Calculations on the elementary step SiCl₂SiCl₃* → SiCl₃* + SiCl₂* on CoSi₂(110) with mixed Co/Si termination with harmonic transition-state theory on r2SCAN+rVV10//rev-vdW-DF2 (remark: the same calculation in rev-vdW-DF2 missed its lab check on barriers) yield a log10 of the forward rate constant in s⁻¹ (200 °C) of 6.9, a log10 of the forward rate constant in s⁻¹ (300 °C) of 8.0, a log10 of the forward rate constant in s⁻¹ (400 °C) of 8.7 and a log10 of the backward rate constant in s⁻¹ (300 °C, per site at unit coverages) of 2.9. Calculations on wurtzite GaN alloyed with Sc at 33.3% of the cation sites ((0001) thin film, -1% epitaxial strain, one Ga₃₂Sc₁₆N₄₈ SQS supercell, lowest unconstrained path found for ferroelectric switching of 48 f.u.) with DFT (r2SCAN) (remark: not checked against measurements) yield a switching barrier of 84.9 meV per formula unit. Calculations on the etch step (*Si)2(*SiH)Si(OH) + H2O(g) → (*Si)2Si(OH)2 + *SiH2 (H2O breaking the Si-Si dimer bond) on Si(100)-(2×1), with one OH and one H on each dimer, and every OH on the same side of the row (1.18 nm² cell) with transition-state theory on RPBE//r2SCAN+rVV10 (remark: r2SCAN+rVV10 missed its lab check on barriers) yield a log10 of the rate of crossing the barrier in s⁻¹ (from the gas at 1 Torr, per free site, 25 °C) of -22.7, a log10 of the rate of crossing the barrier in s⁻¹ (from the gas at 1 Torr, per free site, 250 °C) of -12.3, a log10 of the rate of crossing the barrier in s⁻¹ (from the gas at 1 Torr, per free site, 600 °C) of -6.7, a log10 of the rate constant of crossing the barrier in s⁻¹ (from the adsorbed state, 25 °C) of -16.3 and a log10 of the rate constant of crossing the barrier in s⁻¹ (from the adsorbed state, 250 °C) of -4.2. With transition-state theory on HSE06-D3(BJ)//r2SCAN+rVV10 with a ωB97M-V cluster correction, we obtain for the reaction O-MoCl3(OH)* + H2O → O-MoCl2(OH)2* + HCl (co-reactant's ligand exchange; following O-H* + MoCl5 → O-MoCl4* + HCl and then O-MoCl4* + H2O → O-MoCl3(OH)* + HCl; the grafted Mo is bonded to one O of the surface) on α-cristobalite SiO₂(101) terminated by 4.9 non-geminal single silanol groups per nm² (lateral cell area of 1.63 nm²) (remark: r2SCAN+rVV10 missed its lab check on barriers; the products lie above the transition state) a log10 of the rate constant of crossing the barrier in s⁻¹ (from the adsorbed state, 400 °C) of 5.1. Calculations on an O atom (bonded to 2 In and 2 Zn; to 2 In and 1 Zn without the defect; 2.98 Å from the defect) at an O vacancy holding one H (charge -1; as H on metal; the missing O was bonded to 1 In, 1 Ga and 2 Zn; nearest metals Ga at 1.5 Å, In at 1.9 Å, Zn at 2.2 Å, In at 3.0 Å and In at 3.6 Å) in amorphous In-Ga-Zn-O (In:Ga:Zn = 2:1:2) with DFT (r2SCAN) (remark: such values missed their lab check; a learned potential made the glass; metals trap two of the electrons, and in HSE06 such forms are almost never as stable as charge +1) yield a quadrupole coupling C_Q of ¹⁷O of -2.54 MHz and a field-gradient asymmetry η of 0.15. Calculations on a freestanding 2.41-nm-thick (100)-oriented thin film of CoSi (P2₁3, No. 198) (thickness: 44 atomic layers, termination on both faces: Co/Si cut 0.87 Å above the next Co/Si layer, temperature: 300 K, current direction: more conductive in-plane <100>, projection: atomic spheres) with DFT (r2SCAN) (remark: magnetic here, unlike the bulk, perhaps spuriously; functionals differ widely on its moments) yield a share of the ballistic conductance (layer 19 from the top, Si) of 0.1 %, a share of the ballistic conductance (layer 20 from the top, Co) of 1.7 %, a share of the ballistic conductance (layer 21 from the top, Co) of 2.1 %, a share of the ballistic conductance (layer 22 from the top, Si) of 0.1 %, a share of the ballistic conductance (layer 23 from the top, Si) of 0.1 % and a share of the ballistic conductance (layer 24 from the top, Co) of 2.1 %. With HSE06 at r2SCAN's lattice, we obtain for a Nᵢ center in InGaZnO₄ (P2/m, No. 10) (Ga and Zn ordered in rows, charge +3, C1 symmetry, local vibrational mode: the highest of 3 found about its light atoms, mainly a stretch of O-N) (remark: its lab check passed, but had no case like this; further local modes may be missing) a harmonic wavenumber of 1467 cm-1. Calculations on the A-type step on the (111) surface of Al₃Sc (L12 structure, unreconstructed, one layer high, from the vicinal (223) surface with terraces 11.6 Å wide, lowest-energy edge termination in PBEsol at midway chemical potentials, whose least coordinated atom is Sc with 7 neighbours, with 0.33 more Sc atoms per period than the crystal and its terraces would have) with RPBE on rescaled PBEsol geometries (remark: the same calculation in r2SCAN+rVV10 missed its lab check) yield a step formation energy per period (chemical potentials midway between the pure elements' limits) of 405 meV, a step formation energy per length (chemical potentials midway between the pure elements' limits) of 69.2 meV/Å, a step formation energy per period (Al-rich, at pure Al's chemical potential) of 694 meV and a step formation energy per period (Sc-rich, at pure Sc's chemical potential) of 115 meV. Calculations on the reaction Al* + CO(g) → Al(CO)* at a top Al atom (originally bonded to 5 F) on five-coordinate site of α-AlF₃(01-12) (A = 1.92 nm² per surface cell) with r2SCAN+rVV10 (remark: not checked against measurements) yield a reaction energy of the ligand's uptake of -1.01 eV. Calculations on HCO* → CH* + O* on Rh(111) precovered with 4.0 CHC/nm² (lateral cell area: 1.01 nm²) with harmonic transition-state theory on optB88-vdW//rev-vdW-DF2 (remark: the same calculation in rev-vdW-DF2 missed its lab check on clean surfaces' barriers; the surface itself rearranges; the layer rearranges into a lower form than its reference; counts from the reactant's rearranged layer) yield a log10 of the forward rate constant in s⁻¹ (200 °C) of -4.5, a log10 of the forward rate constant in s⁻¹ (300 °C) of -1.4 and a log10 of the forward rate constant in s⁻¹ (400 °C) of 0.8. With r2SCAN+rVV10 on rescaled PBEsol geometries, we obtain for the open step along [11-2] on the N-terminated (111) surface of TiN (Fm-3m, No. 225) (unreconstructed, one layer high, from the vicinal (153) surface with terraces 4.5 Å wide, second lowest-energy edge termination in PBEsol at midway chemical potentials, whose least coordinated atom is N with 2 neighbours, stoichiometric) (remark: such dipoles came out smaller than the few measured ones) a step dipole moment per period (positive if it lowers the work function) of 0.848 D. With LC-ωPBE-D3(BJ)/SMD//B3LYP-D4 with no outer waters, we obtain for the aqueous equilibrium [Cd(H2O)7]²⁺ + C5H7O2⁻ ⇌ [Cd(C5H7O2)(H2O)5]⁺ + 2 H2O (ligand, in any protonation state: acetylacetonate) (remark: the same calculation in ωB97M-V/SMD missed its lab check; the method's mean absolute error on like measurements is 8.8 log units) a log10 of the binding constant at 25 °C of 9.8. Calculations on one Si atom replacing Mo in the Mo(110)/a-Al₂O₃/Mo(110) structure with 6.2 added O per nm² (in the interfacial atomic layer of the electrode at interface 1, 6 Mo and 3 O nearest neighbours, areal density 8.9×10¹³ cm⁻²) with DFT (r2SCAN) (remark: one site in one model; not checked against measurements) yield a formation energy at the electrode's Fermi level (against Si and bcc Mo) of -0.19 eV. Calculations on Hf₀.₅Zr₀.₅O₂, antipolar o-phase (Pbca), Y on 6.25% of cation sites, 1.56% of O sites vacant for charge compensation and another 1.56% of O sites vacant without compensation (0 GPa, Hf₁₅Zr₁₅Y₂O₆₂ quasirandom supercell, single configuration) with HSE06 on r2SCAN+rVV10 geometries (remark: not checked against measurements) yield an energy relative to the polar Pca21 phase of -3.4 meV per formula unit. Calculations on the reaction TiBr4* + SiH3* → TiBr3* + SiH3Br* on Si-terminated C54-TiSi2(111) with RPBE//rev-vdW-DF2 yield an activation barrier from the separately adsorbed reactants of 0.58 eV. With harmonic transition-state theory on RPBE//rev-vdW-DF2, we obtain for scission of SiHF₂* into SiF₂* and H* on the (011) face of PtSi terminated by Si (axes b < a < c) a log10 of the forward rate constant in s⁻¹ (200 °C) of 5.6, a log10 of the forward rate constant in s⁻¹ (300 °C) of 6.7, a log10 of the forward rate constant in s⁻¹ (400 °C) of 7.5 and a log10 of the backward rate constant in s⁻¹ (300 °C, per site at unit coverages) of 5.3.